DFT results

## InGaZnO$_{4}$ in the amorphous state, reaction Ga-O + HBr → Ga-Br + H-O of one molecule with one Ga-O bond, for cleavage of one typical Ga–O bond of length 1.84 Å, Ga center bound to 4 O, departing O bound to 2 Ga and 1 Zn, angles at O of 118° and 122° to the bond
r²SCAN+rVV10 results
remark: a learned potential made the glass; the molecule falls apart with no barrier; the attacked bond doesn't fully break
computed gap of the cell at Γ (in the product): 1.27 eV